Within DFT (r2SCAN), Y2PtTe2 (R-3m) is found to have a ρ of 6.46 g/cc, a decomposition energy ΔE_d (compound minus competing phases) of 345 meV per atom, an atomisation energy per atom of 4.90 eV per atom and a density of states at the Fermi energy of 0.05 per eV per atom.

Ti13Nb3N16 (Pm-3m) was studied in DFT (r2SCAN), where its ρ equals 6.00 g/cc, its decomposition energy ΔE_d (compound minus competing phases) equals 44 meV per atom, its atomisation energy per atom equals 6.69 eV per atom and its density of states at the Fermi energy equals 0.42 per eV per atom.

Within DFT (r2SCAN), TaNb3O6 (R-3) is found to have a ρ of 6.75 g/cc, a decomposition energy ΔE_d (compound minus competing phases) of -22 meV per atom and an atomisation energy per atom of 7.07 eV per atom.

Within DFT (r2SCAN), GdLu7Mo12O48 (P1) is found to have a ρ of 4.01 g/cc, a decomposition energy ΔE_d (compound minus competing phases) of 3 meV per atom and an atomisation energy per atom of 6.20 eV per atom.